DFT results

[HSE06 hybrid DFT] MoSSe, sheet, +2.4% uniaxial strain along a shortest lattice vector: calculated band gap = 1.88 eV
[PBE+D3] Mg6Zn2BN (space group No. 123) (remark: doubtful: it includes the strain energy of another functional's geometry): formation energy = -0.04 eV/atom
[GGA-PBE] LiSr2Ge3 (space group Pnnm), -1% uniaxial strain along [010]: density of states within about 0.4 eV of the Fermi level = 0.238 states/eV per atom
[GGA-PBE] Ti3VO8 (space group No. 115), uniaxial strain ∥ [001]: -0.8%: mean transverse strain = 0.224 %